Computed values

gaseous AuF2 (name: gold difluoride) was studied in binary-encounter-Bethe (BEB) theory on Hartree-Fock orbitals with an ωB97M-V threshold (remark: not checked against measurements; its ionization threshold is unsure), where its total electron impact ionisation cross-section at 20 eV equals 0.957 Å².

gaseous HF (name: hydrogen fluoride) was studied in binary-encounter-Bethe (BEB) theory on G0W0 levels//ωB97X-D3(BJ) (remark: not checked against measurements), where its total electron impact ionisation cross-section at 20 eV equals 0.187 Å², its total electron impact ionisation cross-section at 30 eV equals 0.728 Å², its total electron impact ionisation cross-section at 50 eV equals 1.33 Å², its total electron impact ionisation cross-section at 70 eV equals 1.60 Å², its total electron impact ionisation cross-section at 100 eV equals 1.73 Å² and its total electron impact ionisation cross-section at 200 eV equals 1.60 Å².